Calculated properties

Within VASP (PBE+U), Hg–P in GaN is found to have a DLTS peak temperature of 796 K, a luminescence energy of 1.90 eV and a radiative electron capture coefficient of 0.363 10⁻¹³ cm³/s.
Within HSE06 level and multiphonon plus radiative capture, with detailed balance, P incorporated into AlN is found to have a DLTS peak temperature of 489 K.